At the MACE-MPA-0 (machine-learned potential) level, SnGe2Si3N8 (Pm) (+2.4% biaxial strain in the (001) plane) shows a volume of 13 Å³/atom.